Hf4CO (Pmmm) by MS-B86bl (remark: doubtful: it includes the strain energy of another functional's geometry) => relative energy vs. I41md ordering 11.48 meV/atom
ordered Al0.5In0.5N (P21/m) by vdW-DF-C09 (remark: doubtful: it includes the strain energy of another functional's geometry) => formation energy per atom 0.0 eV/atom